{"formula": "potassium bismuthate (KBiO3)", "sg": "R-3c", "case": "(11-20) facet, 6.0 Å thick", "xc": "HSE06@PBE", "ionization potential [eV]": 7.07}
{"formula": "WSiGe", "sg": "Pmmn", "case": "(010) facet, 16.1 Å thick", "xc": "r2SCAN", "workfunction [eV]": 4.54}